Simulation summary

| compound | system | theory | remark | shortest edge length of the pseudo-cubic unit cell [Å] | intermediate-length cell edge in the pseudocubic setting [Å] | longest pseudocubic lattice parameter [Å] |
|---|---|---|---|---|---|---|
| tetragonal (P42/nmc) ZrO2 with Ga on 3.12% of the cation sites and Nb on 3.12% of the cation sites | stress-free, one quasi-random Zr30GaNbO64 cell | DFT (r2SCAN) | not checked against measurements | 5.083 | 5.085 | 5.232 |
| monoclinic ZrO2, space group P21/c, doped with bismuth (6.25% of cation sites) and containing 1.56% compensating oxygen vacancies | fully relaxed, single Zr30Bi2O63 SQS | DFT (r2SCAN) | not checked against measurements | 5.167 | 5.263 | 5.341 |
| monoclinic HfO2, space group P21/c, doped with yttrium (6.25% of cation sites) and containing 1.56% compensating oxygen vacancies | film constrained in plane to the (001) net of the polar phase, biaxially strained by +3%, own lowest-energy orientation, alloy modeled by one Hf30Y2O63 SQS | DFT-PBEsol | not checked against measurements | 5.095 | 5.184 | 5.398 |
| Hf0.5Zr0.5O2:Ge (6.25 cat%) in the monoclinic P21/c phase | film constrained in plane to the (001) net of the polar phase, biaxially strained by +2%, own lowest-energy orientation, alloy modeled by one Hf15Zr15Ge2O64 SQS | DFT (LDA) | not checked against measurements | 5.057 | 5.076 | 5.318 |
| ZrO2 in the tetragonal P42/nmc structure with La replacing 6.25% of the cations, charge-balanced by vacancies on 1.56% of the O sites | film constrained in plane to the (111) net of the polar phase, biaxially strained by +1%, own lowest-energy orientation, alloy modeled by one Zr30La2O63 SQS | DFT-PBEsol | not checked against measurements; the tetragonal cell is distorted, and is tetragonal only on average | 5.126 | 5.127 | 5.225 |
| P42/nmc tetragonal ZrO2 containing 6.25% titanium on the metal sites | film constrained in plane to the (111) net of the polar phase, biaxially strained by +3%, own lowest-energy orientation, alloy modeled by one Zr30Ti2O64 SQS | r2SCAN+rVV10 | not checked against measurements; the tetragonal cell is distorted, and is tetragonal only on average | 5.098 | 5.123 | 5.278 |
| polar orthorhombic (Pca21) Hf0.5Zr0.5O2 with Ga on 6.25% of the cation sites and compensating vacancies on 1.56% of the O sites | clamped to the polar phase's (001) plane at 0% biaxial strain, in its own lowest orientation, one quasi-random Hf15Zr15Ga2O63 cell | r2SCAN+rVV10 | not checked against measurements | 5.027 | 5.060 | 5.243 |
| o-ZrO2 (Pca2₁, polar) | in-plane lattice fixed to the polar phase's (111) plane at -2% biaxial strain, most stable orientation of this phase | r2SCAN+rVV10 | not checked against measurements | 5.032 | 5.045 | 5.223 |
| La,Ti-codoped m-ZrO2 (P21/c), 12.5% La and 6.25% Ti per cation site, compensating V_O on 3.12% of O sites | fully relaxed, single Zr26La4Ti2O62 SQS | DFT (LDA) | not checked against measurements | 5.133 | 5.186 | 5.294 |
| tetragonal ZrO2 in P42/nmc with Ce on 6.25% of cation sites, dopants filling adjacent cation planes in sequence, normal to c of the polar phase | no applied stress or strain, modeled with a Zr30Ce2O64 cell | DFT-PBEsol | - | 5.090 | 5.092 | 5.192 |
| co-substituted antipolar Pbca-HfO2 with Sc at a cation fraction of 3.12% and F at an anion fraction of 1.56% | fully relaxed, single Hf31ScO63F SQS | DFT (LDA) | not checked against measurements | 4.948 | 5.004 | 5.175 |
| ZrO2 with the monoclinic P21/c structure and dual cation substitution by Sr (6.25%) and Mo (6.25%) | fully relaxed, single Zr28Sr2Mo2O64 SQS | DFT (r2SCAN) | not checked against measurements | 5.187 | 5.199 | 5.427 |
| HfO2 with the monoclinic P21/c structure and dual cation substitution by La (6.25%) and Ta (6.25%) | film constrained in plane to the (001) net of the polar phase, biaxially strained by 0%, own lowest-energy orientation, alloy modeled by one Hf28La2Ta2O64 SQS | DFT-PBEsol | not checked against measurements | 5.057 | 5.251 | 5.284 |
| polar Pca2₁ ZrO2 containing Mg on 3.12% of cation sites together with compensating O-site vacancies on 1.56% of O sites | film constrained in plane to the (001) net of the polar phase, biaxially strained by 0%, own lowest-energy orientation, alloy modeled by one Zr31MgO63 SQS | DFT-PBEsol | not checked against measurements | 5.049 | 5.081 | 5.248 |
| monoclinic ZrO2, space group P21/c, doped with scandium (6.25% of cation sites) and containing 1.56% compensating oxygen vacancies | film constrained in plane to the (001) net of the polar phase, biaxially strained by +2%, own lowest-energy orientation, alloy modeled by one Zr30Sc2O63 SQS | DFT-PBEsol | not checked against measurements | 5.147 | 5.151 | 5.351 |
| Al,Ti-codoped m-Hf0.5Zr0.5O2 (P21/c), 12.5% Al and 6.25% Ti per cation site, compensating V_O on 3.12% of O sites | fully relaxed, single Hf13Zr13Al4Ti2O62 SQS | DFT-PBEsol | not checked against measurements | 5.067 | 5.102 | 5.260 |
| Hf0.5Zr0.5O2 with the monoclinic P21/c structure and dual cation substitution by Lu (6.25%) and Ta (6.25%) | fully relaxed, single Hf14Zr14Lu2Ta2O64 SQS | DFT-PBEsol | not checked against measurements | 5.115 | 5.194 | 5.284 |
| HfO2 with the monoclinic P21/c structure and dual cation substitution by Sc (3.12%) and Ta (3.12%) | fully relaxed, single Hf30ScTaO64 SQS | hybrid DFT (HSE06) | not checked against measurements | 5.121 | 5.168 | 5.298 |
| tetragonal Hf0.5Zr0.5O2 (P42/nmc) whose cation sites are 6.25% La and 3.12% Ge and whose O sites are 1.56% vacant for charge compensation | fully relaxed, single Zr15Hf14La2GeO63 SQS | r2SCAN+rVV10 | not checked against measurements | 5.108 | 5.108 | 5.187 |
| HfO2 in the tetragonal P42/nmc structure with Be replacing 3.12% of the cations, charge-balanced by vacancies on 1.56% of the O sites | fully relaxed, single Hf31BeO63 SQS | DFT (r2SCAN) | not checked against measurements; the tetragonal cell is distorted, and is tetragonal only on average | 5.062 | 5.069 | 5.191 |
| tetragonal (P42/nmc) HfO2 with Mg on 6.25% of the cation sites and compensating vacancies on 3.12% of the O sites | clamped to the polar phase's (111) plane at +2% biaxial strain, in its own lowest orientation, one quasi-random Hf30Mg2O62 cell | DFT (LDA) | not checked against measurements; the tetragonal cell is distorted, and is tetragonal only on average | 5.033 | 5.039 | 5.113 |
| antipolar orthorhombic (Pbca) ZrO2 with C on 6.25% of the cation sites | stress-free, one quasi-random Zr30C2O64 cell | DFT (LDA) | not checked against measurements | 5.003 | 5.040 | 5.196 |
| Pca2₁ HfO2 with 6.25% Ce on the cation sites | film constrained in plane to the (001) net of the polar phase, biaxially strained by -3%, own lowest-energy orientation, alloy modeled by one Hf30Ce2O64 SQS | DFT-PBEsol | not checked against measurements | 4.894 | 5.090 | 5.307 |
| Y/Ta co-doped tetragonal ZrO2 (P42/nmc) with 6.25% Y and 6.25% Ta on the cation sites | fully relaxed, single Zr28Y2Ta2O64 SQS | r2SCAN+rVV10 | not checked against measurements | 5.089 | 5.100 | 5.206 |
| Hf0.5Zr0.5O2 with the monoclinic P21/c structure and dual cation substitution by Gd (3.12%) and Ta (3.12%) | fully relaxed, single Hf15Zr15GdTaO64 SQS | r2SCAN+rVV10 | not checked against measurements | 5.115 | 5.216 | 5.273 |
| ZrO2 + 6.25 at.% Y (cation basis), orthorhombic Pbca, antipolar, with 1.56% of O sites empty to balance the dopant charge | film constrained in plane to the (111) net of the polar phase, biaxially strained by +2%, own lowest-energy orientation, alloy modeled by one Zr30Y2O63 SQS | r2SCAN+rVV10 | not checked against measurements | 5.100 | 5.151 | 5.307 |
| Ti-doped orthorhombic Pbcn HfO2 with 25% of cation sites doped | fully relaxed, single Hf24Ti8O64 SQS | DFT (LDA) | not checked against measurements | 4.798 | 5.063 | 5.590 |
| tetragonal (P42/nmc) HfO2 with Bi on 12.5% of the cation sites and compensating vacancies on 3.12% of the O sites | stress-free, one quasi-random Hf28Bi4O62 cell | DFT (LDA) | not checked against measurements; the tetragonal cell is distorted, and is tetragonal only on average | 5.052 | 5.070 | 5.143 |
| polar orthorhombic (Pca21) Hf0.5Zr0.5O2 with Mg on 3.12% of the cation sites and compensating vacancies on 1.56% of the O sites | clamped to the polar phase's (111) plane at -2% biaxial strain, in its own lowest orientation, one quasi-random Zr16Hf15MgO63 cell | DFT (r2SCAN) | not checked against measurements | 5.024 | 5.057 | 5.211 |
| tetragonal (P42/nmc) Hf0.5Zr0.5O2 with Te on 3.12% of the cation sites | stress-free, one quasi-random Zr16Hf15TeO64 cell | DFT (LDA) | not checked against measurements | 5.026 | 5.027 | 5.113 |
| tetragonal (P42/nmc) ZrO2 with Ga on 6.25% of the cation sites, Sc on 6.25% of the cation sites and compensating vacancies on 3.12% of the O sites | stress-free, one quasi-random Zr28Ga2Sc2O62 cell | DFT-PBEsol | not checked against measurements | 5.070 | 5.078 | 5.088 |
| co-substituted antipolar Pbca-ZrO2 with Nb at a cation fraction of 3.12% and N at an anion fraction of 1.56% | fully relaxed, single Zr31NbO63N SQS | r2SCAN+rVV10 | not checked against measurements | 5.027 | 5.080 | 5.259 |